Computed values

crystal, system, method, remark, result
amorphous HfO2 with 6.7 F per nm², "reaction [C6H7N]* + HfCl4 → [C6H7N]·HfCl4 at a full inhibitor layer of aniline (bound by aniline → aniline*; 3.3 per nm²), less one molecule per cell,, 1.19 nm² cell", r²SCAN+rVV10, one patch of a glass that a learned potential made; the slab has a lower form, Bader charge of the reacting N atom at the transition state -1.31 e
bare (100) face of TiN, "reaction [C2H6N]* + RuCpEt(CO)2 → [C2H6N]Ru(C5H5)Et(CO)* + CO (RuCpEt(CO)2 = dicarbonyl(cyclopentadienyl)(ethyl)ruthenium) at a full inhibitor layer of bis(dimethylamino)dimethylsilane (bound by SiMe2(NMe2)2 → SiC4H12N* + C2H6N*; 1.1 per nm²), surface cell area 1.78 nm²", r²SCAN+rVV10, an unconfirmed saddle; its electronic state is in doubt, Bader charge of the reacting N atom at the transition state -1.07 e; Bader charge of the reacting Ru atom at the transition state 0.90 e; Bader charge of the reacting C atom at the transition state 1.13 e
amorphous Si3N4 with 4.3 NH2 and 4.3 NH per nm², "reaction N-H* + Ru(EtCp)2 → N-Ru(EtCp)* + EtCpH (Ru(EtCp)2 = bis(ethylcyclopentadienyl)ruthenium) at a full inhibitor layer of pinacolborane (bound by HBpin + H* → BC6H12O2* + H2; 1.7 per nm²), 1.16 nm² cell", r²SCAN+rVV10, one patch of a glass that a learned potential made; the slab has a lower form, Bader charge of the reacting N atom at the transition state -1.61 e; Bader charge of the reacting H atom at the transition state 0.28 e; Bader charge of the reacting Ru atom at the transition state 0.77 e; Bader charge of the reacting C atom at the transition state -0.14 e
Cu(111) (clean surface), "reaction [C3H2N2]H* + Ru(EtCp)2 → [C3H2N2]Ru(EtCp)* + EtCpH (Ru(EtCp)2 = bis(ethylcyclopentadienyl)ruthenium) at a full inhibitor layer of imidazole (bound by imidazole → C3H3N2* + ½ H2; 6.1 per nm²), less one molecule per cell,, surface cell area 1.48 nm²", r²SCAN+rVV10, a spectator ligand has slipped on or left its metal; an unconfirmed saddle, Bader charge of the reacting N atom at the transition state -1.23 e; Bader charge of the reacting H atom at the transition state 0.00 e; Bader charge of the reacting Ru atom at the transition state 0.83 e; Bader charge of the reacting C atom at the transition state -0.08 e
"methylated amorphous SiO2 (a model of SiOCH), with 2.8 Si-CH3 and 1.4 OH per nm²", "reaction [C7H17NO2Si]H* + Ru(EtCp)2 → [C7H17NO2Si]Ru(EtCp)* + EtCpH (Ru(EtCp)2 = bis(ethylcyclopentadienyl)ruthenium) at a full inhibitor layer of (3-aminopropyl)triethoxysilane (bound by APTES + H* → SiC7H18NO2* + C2H6O; 0.7 per nm²), 1.45 nm² cell", r²SCAN+rVV10, an unconfirmed saddle; one patch of a glass that a learned potential made; the slab may have a lower form, Bader charge of the reacting N atom at the transition state -1.05 e; Bader charge of the reacting H atom at the transition state 0.28 e; Bader charge of the reacting Ru atom at the transition state 0.80 e; Bader charge of the reacting C atom at the transition state -0.13 e
Ru(0001) (clean surface), "reaction [C6H5N]H* + Ru(acac)3 → [C6H5N]Ru(acac)2* + Hacac (Ru(acac)3 = tris(acetylacetonato)ruthenium) at a full inhibitor layer of aniline (bound by aniline → C6H6N* + ½ H2; 1.9 per nm²), surface cell area 1.57 nm²", r²SCAN+rVV10, -, Bader charge of the reacting N atom at the transition state -1.18 e; Bader charge of the reacting H atom at the transition state 0.61 e; Bader charge of the reacting Ru atom at the transition state 1.51 e; Bader charge of the reacting O atom at the transition state -1.23 e
bare W(110), "reaction C6H6N* + H2O → aniline + OH* at a full inhibitor layer of aniline (bound by aniline → C6H6N* + ½ H2; 2.7 per nm²), 1.48 nm² cell", r²SCAN+rVV10, -, Bader charge of the reacting N atom at the transition state -1.25 e; Bader charge of the reacting O atom at the transition state -1.27 e; Bader charge of the reacting H atom at the transition state 0.60 e
bare amorphous Al₂O₃ substrate, "reaction [C6H6N]* + Ru(tmm)(CO)3 → [C6H6N]Ru(tmm)(CO)2* + CO (Ru(tmm)(CO)3 = tricarbonyl(trimethylenemethane)ruthenium) at a full inhibitor layer of aniline (bound by aniline → C6H6N* + H*; 2.7 per nm²), surface cell area 1.11 nm²", r²SCAN+rVV10, an unconfirmed saddle; one patch of a glass that a learned potential made, Bader charge of the reacting N atom at the transition state -1.46 e; Bader charge of the reacting Ru atom at the transition state 0.87 e; Bader charge of the reacting C atom at the transition state 1.12 e